HSE run on ScVO3 (Ibca) finished: frequency of the strongest infrared line in HSE06 = 409 cm⁻¹, strength of the strongest infrared line in HSE06 = 909 km/mol per formula unit, strength per volume of all the infrared lines in HSE06 = 88.54 km/mol per Å³, share of the strongest infrared line in the strength of all, in HSE06 = 19 %, highest vibration at Γ, without the longitudinal shift, in HSE06 = 696 cm⁻¹
r²SCAN+rVV10 run on Cu2ZnGeTeS3 (Cm), (001) surface (remark: may be polar) finished: surface energy = 1.02 J/m²
r²SCAN run on (121) yttrium orthoaluminate perovskite surface finished: surface energy = 1.66 J/m²
r²SCAN+rVV10 run on Hf4ZnN2 (Cmcm), (130) surface finished: surface energy = 2.14 J/m²
the Bethe-Salpeter equation for an X-ray absorption spectrum (on r²SCAN's bands) run on W4Sr7O19 (C2/m, #12) (remark: at one of O's 7 sites) finished: cross-section at the first peak of the O K edge by the Bethe-Salpeter equation = 1.59 Mb
r²SCAN run on GaInZn4O7 (P63/mmc, #194) finished: volume = 11.8 Å³ per atom
r²SCAN+U run on Fe3Ga2P4O16 (P-1, #2) finished: shear modulus = 49 GPa, Young's modulus = 124 GPa
r²SCAN run on Be2Ge2As3P (C2, #5) finished: lattice thermal conductivity in its best direction at 300 K by the Boltzmann equation in r2SCAN = 41.84 W/(m K), rise in the lattice thermal conductivity in r2SCAN at 300 K with one isotope of each element = 8.8 %
r²SCAN+rVV10 run on SnPb2SrTe4 (R-3m, #166) finished: net magnetic moment = 0.00 μB per atom
r²SCAN, from the optical spectrum run on ZrPr3Sb5 (P63/mcm, #193) finished: plasma energy of the free electrons = 3.30 eV
r²SCAN run on ordered Hf0.25Ti0.75C (R-3m, #166) finished: formation energy = -0.97 eV per atom
r²SCAN+DMFT at 600 K with no U on the anions run on IrInO4 (P21/c, #14) finished: weight of the conductivity under 0.5 eV by DMFT, as a share of the bands' = 97 %, daylight transmittance of a 10 nm film by DMFT = 59.4 %, solar absorptance of a metal's flat surface by DMFT = 69 %, absorption coefficient at 633 nm by DMFT = 23.6 per μm, reflectance at 633 nm by DMFT = 26 %, paramagnet's gap in DMFT's optics = 0.0 eV
Boltzmann equation in r²SCAN run on PbBAsO5 (P31, #144) finished: share of the lattice thermal conductivity that is tunnelling between modes at 300 K by the Boltzmann equation in r2SCAN = 38.60 %, ratio of the best direction's lattice thermal conductivity to the worst's at 300 K by the Boltzmann equation in r2SCAN = 3.13, lattice thermal conductivity in r2SCAN at 300 K in the worst direction = 0.70 W/(m K), mean width of the phonons, as a share of their frequency, at 300 K by the Boltzmann equation in r2SCAN = 6.22 %, mean lattice thermal conductivity at 300 K by the Boltzmann equation in r2SCAN = 1.20 W/(m K)
r²SCAN run on AgPt2Mg4 (R-3m, #166) finished: root-mean-square Fermi velocity = 7.94 10⁵ m/s, plasma frequency along a = 6.03 eV, plasma frequency along b = 6.03 eV, plasma frequency along c = 4.72 eV
r²SCAN, from the optical spectrum run on AlZnNi3Y (P-62m, #189) finished: plasma energy of the free electrons = 4.13 eV
Boltzmann equation in the hybrid HSE06 run on spinel tin(IV) nitride finished: share of the lattice thermal conductivity that is tunnelling between modes at 300 K by the Boltzmann equation in HSE06 = 1.53 %, ratio of the best direction's lattice thermal conductivity to the worst's at 300 K by the Boltzmann equation in HSE06 = 1.00, lattice thermal conductivity in its worst direction at 300 K by the Boltzmann equation in HSE06 = 45.16 W/(m K), mean width of the phonons, as a share of their frequency, at 300 K by the Boltzmann equation in HSE06 = 0.72 %, mean lattice thermal conductivity in HSE06 at 300 K = 45.16 W/(m K)
r²SCAN run on NpSb (P4/mmm) finished: calculated band gap = 0.00 eV
r²SCAN run on O3-sodium chromite finished: largest atomic moment = 2.42 μB, magnetisation = 0.00 T, lead of parallel spins over the best other order = -32 meV per magnetic atom
r²SCAN run on InZn2CuS4 (Pmn21, #31) finished: bulk modulus = 76 GPa
Boltzmann equation in r²SCAN+U, with Mg's mass set to 89 run on Mo2MgO4 (Fd-3m, #227), temperature: 300, mass of: Mg, mass: 89.0 (remark: without scattering by spins) finished: mean lattice thermal conductivity at 300 K by the Boltzmann equation in r2SCAN+U, with one element's mass changed = 27.24 W/(m K), lattice thermal conductivity in its best direction at 300 K by the Boltzmann equation in r2SCAN+U, with one element's mass changed = 27.24 W/(m K), lattice thermal conductivity in its worst direction at 300 K by the Boltzmann equation in r2SCAN+U, with one element's mass changed = 27.24 W/(m K), ratio of the best direction's lattice thermal conductivity to the worst's at 300 K by the Boltzmann equation in r2SCAN+U, with one element's mass changed = 1.00, mean lattice thermal conductivity with one isotope of each element at 300 K by the Boltzmann equation in r2SCAN+U, with one element's mass changed = 29.67 W/(m K), lattice thermal conductivity along a at 300 K by the Boltzmann equation in r2SCAN+U, with one element's mass changed = 27.24 W/(m K)
r²SCAN+rVV10 run on TlTeI3 (P21/c, #14) finished: density = 5.87 g/cm³, energy above competing phases = 68 meV/atom, cohesive energy = 2.16 eV/atom
phonons at Γ and the response to a field (r²SCAN) run on Al4Y4O11 (P1, #1) finished: static permittivity, as AMSET was given it = 18.8, polar phonon's effective energy = 74 meV
Boltzmann equation in r²SCAN+U run on Fe5Cu2Li5O12 (C2, #5) finished: share of the lattice thermal conductivity that is tunnelling between modes at 300 K by the Boltzmann equation in r2SCAN+U = 13.46 %, mean width of the phonons, as a share of their frequency, at 300 K by the Boltzmann equation in r2SCAN+U = 3.04 %
Boltzmann equation in the hybrid HSE06 run on MoSc2O6 (P42/mnm, #136), temperature: 300 finished: mean lattice thermal conductivity at 300 K by the Boltzmann equation in HSE06 = 5.07 W/(m K), lattice thermal conductivity in its worst direction at 300 K by the Boltzmann equation in HSE06 = 5.05 W/(m K), ratio of the best direction's lattice thermal conductivity to the worst's at 300 K by the Boltzmann equation in HSE06 = 1.01, mean width of the phonons, as a share of their frequency, at 300 K by the Boltzmann equation in HSE06 = 5.50 %, share of the lattice thermal conductivity that is tunnelling between modes at 300 K by the Boltzmann equation in HSE06 = 17.52 %